Simulation summary

At the r2SCAN on HSE06 geometries level, a Co-on-Ti substitution in anatase TiO₂ (charge -2, spin 3/2, about C2 symmetry, nucleus: Ti with 6 O at 1.83 to 2.00 Å, 3.76 Å from the atom with the most spin, mean of 2 alike) (remark: not checked against measurements) shows a ⁴⁷Ti QCC of -23.0 MHz.